Calculated properties

According to r²SCAN, an extra Cs atom in porous OSG (SiCOH) with CH3:Si = 2:3 (q = +1, average of the lowest-energy sites of the cells) (remark: this method missed its lab check; the glass is a bond-switching model) has a distance from Cs to its nearest atom of 3.11 Å.